Compound  Symmetry  Case  Functional  Remark  Axial hyperfine parameter b of ⁹¹Zr (defined by A∥ = a + 2b) [MHz]
monoclinic ZrO₂  -  germanium–strontium defect pair (GeZr–SrZr), charge -1, spin 1/2, about C1 symmetry, nucleus: Zr with 7 O at 2.00 to 2.36 Å, 2.15 Å from the atom with the most spin  r2SCAN on HSE06 geometries  this charge is never the stable one; the isotropic part lacks core polarization; in a test radical the isotropic part was over 25% off the all-electron value  -0.60
ZrHfO₄  Pc, monoclinic  tungsten–vacancy defect pair (WHf–VHf), polar orthorhombic phase, Hf and Zr in alternate (001) planes, charge -1, spin 1/2, about C1 symmetry, nucleus: Zr with 7 O at 2.03 to 2.30 Å, 4.17 Å from the atom with the most spin  r2SCAN on HSE06 geometries  this charge is never the stable one; the isotropic part lacks core polarization; in a test radical the isotropic part was over 25% off the all-electron value  -3.20